Task: estimate the PET-OMAD, anharmonic (SCPH), on a structure that the potential relaxed and DFT didn't result for dolomite CaMg(CO3)2 (space group R-3, rhombohedral) (temperature: 300).
Answer: lowest static frequency in the superlattice at 300 K by SCPH in a learned potential 70 cm⁻¹, static frequency of the softest mode that doubles the cell at 300 K by SCPH in a learned potential 70 cm⁻¹, static frequency of the lowest optical mode at Γ, if it's polar, at 300 K by SCPH in a learned potential 139 cm⁻¹, anharmonicity σ, with zero-point motion, at 300 K by SCPH in a learned potential 0.23, vibrational free energy at 300 K by SCPH in a learned potential 80.9 meV per atom and temperature from which it is stable by SCPH in a learned potential 0.0 K

Q: What does PET-MAD, anharmonic (SCPH), on a structure that the potential relaxed and DFT didn't give for BaCu2AcO5 (space group P4/mmm, tetragonal) (temperature: 300)?
A: The lowest static frequency in the superlattice at 300 K by SCPH in a learned potential is 16 cm⁻¹, the static frequency of the softest mode that doubles the cell at 300 K by SCPH in a learned potential is 16 cm⁻¹, the anharmonicity σ at 300 K by SCPH in a learned potential is 0.26, the vibrational free energy at 300 K by SCPH in a learned potential is 9.0 meV per atom and the temperature from which it is stable by SCPH in a learned potential is 0.0 K.

Q: What does PET-MAD, anharmonic (SCPH), on a structure that the potential relaxed and DFT didn't give for TiVAs (space group I4/mmm, tetragonal) (temperature: 300)?
A: The lowest static frequency in the superlattice at 300 K by SCPH in a learned potential is 21 cm⁻¹, the static frequency of the softest mode that doubles the cell at 300 K by SCPH in a learned potential is 25 cm⁻¹, the anharmonicity σ at 300 K by SCPH in a learned potential is 0.36 and the vibrational free energy at 300 K by SCPH in a learned potential is -1.3 meV per atom.

Task: estimate the PET-OMAD, anharmonic (SCPH) (on a structure that the potential relaxed and DFT didn't) result for KCuSe (space group P63/mmc, hexagonal) (temperature: 300).
Answer: lowest static frequency in the superlattice at 300 K by SCPH in a learned potential 30 cm⁻¹, static frequency of the softest mode that doubles the cell at 300 K by SCPH in a learned potential 30 cm⁻¹, anharmonicity σ at 300 K by SCPH in a learned potential 0.31, vibrational free energy at 300 K by SCPH in a learned potential -43.9 meV per atom and temperature from which it is stable by SCPH in a learned potential 0.0 K

Task: estimate the PET-MAD, anharmonic (SCPH) (on a structure that the potential relaxed and DFT didn't) result for NaPd2H2 (space group P-3m1, trigonal) (temperature: 300).
Answer: lowest static frequency in the superlattice at 300 K by SCPH in a learned potential 33 cm⁻¹, static frequency of the softest mode that doubles the cell at 300 K by SCPH in a learned potential 33 cm⁻¹, anharmonicity σ at 300 K by SCPH in a learned potential 0.53, vibrational free energy at 300 K by SCPH in a learned potential 34.6 meV per atom and temperature from which it is stable by SCPH in a learned potential 0.0 K

Task: estimate the PET-MAD, anharmonic (SCPH) (on a structure that the potential relaxed and DFT didn't) result for Li3CuMo2O8 (space group R-3m) (temperature: 300).
Answer: lowest static frequency in the superlattice at 300 K by SCPH in a learned potential 40 cm⁻¹, static frequency of the softest mode that doubles the cell at 300 K by SCPH in a learned potential 60 cm⁻¹, static frequency of the lowest optical mode at Γ, if it's polar, at 300 K by SCPH in a learned potential 100 cm⁻¹, anharmonicity σ at 300 K by SCPH in a learned potential 0.22, vibrational free energy at 300 K by SCPH in a learned potential 36.3 meV per atom and temperature from which it is stable by SCPH in a learned potential 0.0 K

Q: What does PET-OMAD, anharmonic (SCPH), on a structure that the potential relaxed and DFT didn't give for Li2BaSiSe4 (space group Ama2, orthorhombic) (temperature: 300)?
A: The lowest static frequency in the superlattice at 300 K by SCPH in a learned potential is 27 cm⁻¹, the static frequency of the softest mode that doubles the cell at 300 K by SCPH in a learned potential is 28 cm⁻¹, the anharmonicity σ, with zero-point motion, at 300 K by SCPH in a learned potential is 0.24, the vibrational free energy at 300 K by SCPH in a learned potential is -19.4 meV per atom, the temperature from which it is stable by SCPH in a learned potential is 0.0 K and the anharmonicity σ, without zero-point motion, at 300 K by SCPH in a learned potential is 0.23.

Task: estimate the PET-OMAD, anharmonic (SCPH), on a structure that the potential relaxed and DFT didn't result for CsRbSn2I6 (space group Fm-3m) (temperature: 300).
Answer: lowest static frequency in the superlattice at 300 K by SCPH in a learned potential -15 cm⁻¹, static frequency of the softest mode that doubles the cell at 300 K by SCPH in a learned potential -15 cm⁻¹ and anharmonicity σ at 300 K by SCPH in a learned potential 0.72